DFT results

r²SCAN predicts that the complex formed by F replacing O and Li replacing Mg (FO–LiMg) in rock-salt magnesium oxide (charge state 0) (remark: such values missed their lab check, which had only other elements) has an initial-state Mg 2p core-level binding-energy shift relative to the perfect crystal, averaged over 4 atoms 2.4 Å from the defect center of 0.31 eV, an initial-state ΔBE(Mg 2p) vs. defect-free crystal (single atom at r = 3.3 Å from defect center) of 0.33 eV and an initial-state Mg 2p core-level binding-energy shift relative to the perfect crystal, averaged over 4 atoms 3.7 Å from the defect center of -0.09 eV.